{"formula": "monoclinic Tb₂OS₂", "sg": "P2₁/c", "case": "at 600 kelvin", "xc": "r2SCAN", "phonon frequency at which cumulative κ_lat reaches 50% of the total [cm^-1]": 44, "phonon frequency at which cumulative κ_lat reaches 90% of the total [cm^-1]": 137}
{"formula": "monoclinic SrBON", "sg": "P2₁/c", "case": "at 300 kelvin", "xc": "r2SCAN", "phonon frequency at which cumulative κ_lat reaches 50% of the total [cm^-1]": 55, "phonon frequency at which cumulative κ_lat reaches 90% of the total [cm^-1]": 146}
{"formula": "PdGeS", "sg": "Pca21", "case": "at 300 K", "xc": "r2SCAN", "phonon frequency at which cumulative κ_lat reaches 50% of the total [cm^-1]": 63, "phonon frequency at which cumulative κ_lat reaches 90% of the total [cm^-1]": 113}
{"formula": "NaGaTe2", "sg": "I4/mcm", "case": "at 300 K", "xc": "r²SCAN+rVV10", "phonon frequency at which cumulative κ_lat reaches 50% of the total [cm^-1]": 44, "phonon frequency at which cumulative κ_lat reaches 90% of the total [cm^-1]": 199}